Computed values

With GGA-PBEsol, we obtain for orthorhombic TaVNi<sub>6</sub> in Pmm2 ((010) plane strained biaxially by +1.2%) a mean atomic volume of 12 Å³/atom. With HSE, we obtain for monoclinic Mg<sub>2</sub>AgAu<sub>3</sub>Cu<sub>10</sub> in Cm (remark: doubtful: this method may have relaxed the cell to another structure than the given one) a mean atomic volume of 14 Å³/atom.